Computed values

Compound, Symmetry, Method, Remark, Formation energy referenced to the R3m phases of InGa3BP5 and InAl3BP5 [meV atom⁻¹]
InAl2GaBP5, "Cm, #8", r2SCAN meta-GGA, doubtful: it includes the strain energy of another functional's geometry, 2.807